rutile TiO2 (P42/mnm), Au on Ti's site, net spin 0 μB at charge +1 and 1 μB at charge 0 by DD-r2SCAN (remark: one charge is never the lowest (negative U); depends on the cell's size; a lower state was found; such values missed their lab check) → spectral width of the emission at T = 0 K (e⁻ capture, initial q = +1) 0.53 eV
rhombohedral LaAlO3 (R-3c), N on O's site, net spin 2 μB at charge +1 and 1 μB at charge 0 by HISS (remark: one charge is never the lowest (negative U); the spin is unsure; such values missed their lab check) → spectral width of the emission at T = 0 K (e⁻ capture, initial q = +1) 0.54 eV, PL band width W(0 K) for hole capture by the 0 state 0.51 eV
monoclinic ZrO2 (P21/c), interstitial C, net spin 0 μB at charge 0 and 1 μB at charge -1, in a metastable form at charge 0 by DD-r2SCAN (remark: one charge is never the lowest (negative U); a lower electronic state was found; the host also self-traps holes; such values missed their lab check) → PL band width W(0 K) for hole capture by the -1 state 0.62 eV
wurtzite AlN (No. 186), Mn-on-Al substitution (Mn_Al), net spin 4 μB at charge 0 and 5 μB at charge -1 by HSE06 (remark: such values missed their lab check) → spectral width of the emission at T = 0 K (e⁻ capture, initial q = 0) 0.61 eV, PL band width W(0 K) for hole capture by the -1 state 0.55 eV
β-Ga2O3 (C2/m), N on O's site next to a vacancy of Ga, on the Ga site with 4 O neighbours at a mean 1.84 Å and the O site with 3 Ga neighbours at a mean 1.87 Å, net spin 1 μB at charge -1 and 0 μB at charge -2, in a metastable form at charge -2 by HISS (remark: one charge is never the lowest (negative U); the host also self-traps holes; such values missed their lab check) → PL band width W(0 K) for hole capture by the -2 state 0.53 eV
cubic InP (No. 216), Ag-on-In substitution (Ag_In), net spin 2 μB at charge 0 and 1 μB at charge -1 by r2SCAN (remark: such values missed their lab check) → spectral width of the emission at T = 0 K (e⁻ capture, initial q = 0) 0.10 eV, PL band width W(0 K) for hole capture by the -1 state 0.09 eV
c-BAs, As-site vacancy (V_As), net spin 1 μB at charge 0 and 0 μB at charge -1 by r2SCAN (remark: the same atoms are lower as another defect; the spin is unsure; may be a broken-symmetry spin state; such values missed their lab check) → spectral width of the emission at T = 0 K (e⁻ capture, initial q = 0) 0.09 eV, PL band width W(0 K) for hole capture by the -1 state 0.10 eV
monoclinic HfO2 (P21/c), vacancy of O next to interstitial H, on the O site with 3 Hf neighbours at a mean 2.08 Å, net spin 1 μB at charge 0 and 0 μB at charge -1, in a metastable form at charge -1 by HSE06 (remark: one charge is never the lowest (negative U); one vibration describes it poorly; the host also self-traps holes; such values missed their lab check) → PL band width W(0 K) for hole capture by the -1 state 0.46 eV
α-Al2O3 (No. 167), Ge-on-Al substitution (Ge_Al), net spin 0 μB at charge +1 and 1 μB at charge 0 by HSE06 (remark: one charge is never the lowest (negative U); such values missed their lab check) → PL band width W(0 K) for hole capture by the 0 state 0.86 eV
β-Si3N4, Ti-on-Si substitution neighboring a Mg-on-Si substitution (Ti_Si–Mg_Si), net spin 0 μB at charge -2 and 1 μB at charge -3 by HISS (remark: the pair isn't bound at some charges; such values missed their lab check) → PL band width W(0 K) for hole capture by the -3 state 0.63 eV
4H-SiC (P63mc), Al on C's site, on the quasi-cubic site of C, net spin 1 μB at charge +2 and 2 μB at charge +1, in a metastable form at charge +1 by HISS (remark: the same atoms are lower as another defect; the spin is unsure; such values missed their lab check) → spectral width of the emission at T = 0 K (e⁻ capture, initial q = +2) 0.38 eV
C-type Y2O3, N-on-O substitution (N_O), net spin 2 μB at charge +3 and 1 μB at charge +2 by HISS (remark: it has rearranged away from the named sites; one charge is never the lowest (negative U); such values missed their lab check) → spectral width of the emission at T = 0 K (e⁻ capture, initial q = +3) 0.59 eV
ZrSiO4 (No. 141), O-site vacancy (V_O), net spin 0 μB at charge 0 and 1 μB at charge -1 by HISS (remark: such values missed their lab check) → PL band width W(0 K) for hole capture by the -1 state 0.55 eV
HfZrO4 (Pc), W on Hf's site next to interstitial H, net spin 0 μB at charge +3 and 1 μB at charge +2 by HSE06 (remark: the pair isn't bound at some charges; the host also self-traps holes; such values missed their lab check) → PL band width W(0 K) for hole capture by the +2 state 0.52 eV
zinc-blende CdTe, Sb-on-Cd substitution (Sb_Cd), net spin 1 μB at charge +2 and 0 μB at charge +1 by r2SCAN (remark: one charge would lose its carrier to a band; such values missed their lab check) → spectral width of the emission at T = 0 K (e⁻ capture, initial q = +2) 0.13 eV
zinc-blende GaSb (F-43m), O on Sb's site, net spin 1 μB at charge 0 and 0 μB at charge -1, in a metastable form at charge -1 by HISS (remark: one charge is never the lowest (negative U); such values missed their lab check) → PL band width W(0 K) for hole capture by the -1 state 0.16 eV
InGaZnO4 (No. 10), H in an interstitial position neighboring an In-site vacancy (H_i–V_In), with its cations ordered, on the In site with 6 O neighbours at a mean 2.19 Å, net spin 1 μB at charge -1 and 0 μB at charge -2 by HISS (remark: such values missed their lab check) → spectral width of the emission at T = 0 K (e⁻ capture, initial q = -1) 0.53 eV
Si-I, substitutional Ir atom (Ir_Si), net spin 0 μB at charge +1 and 1 μB at charge 0 by r2SCAN (remark: such values missed their lab check) → PL band width W(0 K) for hole capture by the 0 state 0.10 eV
wurtzite GaN (P63mc), In on Ga's site next to interstitial N, net spin 1 μB at charge +2 and 2 μB at charge +1 by HSE06 (remark: the pair isn't bound at some charges; such values missed their lab check) → spectral width of the emission at T = 0 K (e⁻ capture, initial q = +2) 0.51 eV
hexagonal La2O3, N-on-O substitution (N_O), net spin 0 μB at charge +7 and 1 μB at charge +6, in a metastable form at charge +6 by DD-r2SCAN (remark: it has rearranged away from the named sites; one charge is never the lowest (negative U); an unsure charge correction; the host also self-traps holes; such values missed their lab check) → PL band width W(0 K) for hole capture by the +6 state 0.41 eV
tetragonal SrTiO3, Re-on-Ti substitution (Re_Ti), net spin 2 μB at charge +1 and 3 μB at charge 0 by HISS (remark: depends on the cell's size; may include a distortion of the host itself; such values missed their lab check) → PL band width W(0 K) for hole capture by the 0 state 0.60 eV
rutile SnO2 (P42/mnm), Cd on Sn's site, net spin 1 μB at charge -1 and 0 μB at charge -2 by HISS (remark: such values missed their lab check) → spectral width of the emission at T = 0 K (e⁻ capture, initial q = -1) 0.54 eV
bixbyite In2O3, O-site vacancy neighboring a Sn-on-In substitution (V_O–Sn_In), on the In site with 6 O neighbours at a mean 2.19 Å, net spin 1 μB at charge +2 and 0 μB at charge +1 by r2SCAN (remark: one charge is never the lowest (negative U); the pair isn't bound at some charges; the host also self-traps holes; such values missed their lab check) → PL band width W(0 K) for hole capture by the +1 state 0.39 eV
zinc-blende GaAs, Cu-on-Ga substitution (Cu_Ga), net spin 2 μB at charge 0 and 1 μB at charge -1 by DD-r2SCAN (remark: such values missed their lab check) → spectral width of the emission at T = 0 K (e⁻ capture, initial q = 0) 0.09 eV, PL band width W(0 K) for hole capture by the -1 state 0.08 eV